ScV3O4Cl4 in Fmm2; DFT (LDA) (remark: doubtful: it includes the strain energy of another functional's geometry); E$_f$ -2.34 eV atom⁻¹
Mg$_2$CdZnTe$_4$ in P$\bar{4}$2m; PBEsol+U; mean atomic volume 32.2 Å3/atom
K$_2$NaI$_2$Br in Immm; HSE12; computed energy band gap 5.21 eV
Cu$_4$Hg$_2$SiGeS$_8$ in Pm; MS-B86bl; computed smallest direct gap 0.479 eV
CoMo$_3$ in C2/m; rev-vdW-DF2; DOS near E$_F$ (about ±0.4 eV) 1.125 states/eV per atom; spin polarisation in the vicinity of the Fermi level -15.01 %; maximum site-projected spin moment 1.145 μ_B
TlGaCl$_6$ in R$\bar{3}$; PET-MAD-S 1.6 (machine-learned potential); second-order elastic constant C$_{44}$ 21.64 GPa; frequency of the highest optical mode at Γ in the computed cell 300.6 cm⁻¹; ν$_H$ 0.267; longitudinal wave velocity of the polycrystalline aggregate 3.686 km/s; polycrystalline shear wave velocity 2.078 km/s; Debye temperature derived from elastic moduli 240.4 K
MoPt2-type WPt$_2$, -2.25% [100] uniaxial strain; EAM (force field); lowest optical phonon frequency at Γ (imaginary shown as negative) 63.14 cm⁻¹
PdNiIn$_2$ in Fm$\bar{3}$m; PET-OMAD-S (machine-learned potential); G$_{VRH}$ 32.79 GPa; VRH-averaged elastic modulus E 90.59 GPa; second-order elastic constant C$_{11}$ 148.7 GPa; second-order elastic constant C$_{12}$ 116.8 GPa; second-order elastic constant C$_{44}$ 52.86 GPa; ν$_H$ 0.382